Compound; Space group; Functional; Cell length a [angstrom]; c lattice constant [angstrom]
trigonal Cu2GaScO4; P-3m1; DFT (PBEsol); 3.092; 11.39